First-principles data

At the PBE level, Sb3 V1 Zr5 [P6₃/mcm, #193] shows a theoretical density of 7.60 g/cc, a decomposition energy ΔEd (compound minus competing phases) of 111 meV atom⁻¹, a cohesive energy of the solid of 5.44 eV atom⁻¹ and an electronic DOS g(EF) of 1.15 per eV per atom.
At the r²SCAN+U level, NaCrF4 [P21/c] shows a theoretical density of 3.37 g/cc and a decomposition energy ΔEd (compound minus competing phases) of -8 meV atom⁻¹.
According to r²SCAN+rVV10, MgNi(OH)6 [R3] has a theoretical density of 3.11 g/cc, a decomposition energy ΔEd (compound minus competing phases) of 24 meV atom⁻¹ and a cohesive energy of the solid of 4.02 eV atom⁻¹.
According to r2SCAN, Ba3P4 [Fdd2] has a theoretical density of 4.18 g/cc, a decomposition energy ΔEd (compound minus competing phases) of -34 meV atom⁻¹ and a cohesive energy of the solid of 3.98 eV atom⁻¹.
According to r²SCAN+rVV10, Na2LaIO6 [R-3] has a theoretical density of 4.95 g/cc and a cohesive energy of the solid of 4.34 eV atom⁻¹.
At the r2SCAN level, O4 Tl3 V1 [Imm2, #44] shows a theoretical density of 7.68 g/cc and a cohesive energy of the solid of 4.46 eV atom⁻¹.
At the r2SCAN level, Ba1 Bi4 K1 [F-43m, #216] shows a theoretical density of 7.72 g/cc, a decomposition energy ΔEd (compound minus competing phases) of 40 meV atom⁻¹, a cohesive energy of the solid of 2.54 eV atom⁻¹ and an electronic DOS g(EF) of 0.39 per eV per atom.
According to PBE, KH4F5 [I41/a] has a theoretical density of 1.67 g/cc, a decomposition energy ΔEd (compound minus competing phases) of -27 meV atom⁻¹ and a cohesive energy of the solid of 3.49 eV atom⁻¹. As measured, it has a density of 1.7 g/cm³ (scheelite type, single crystal, X-ray density, single-crystal X-ray diffraction).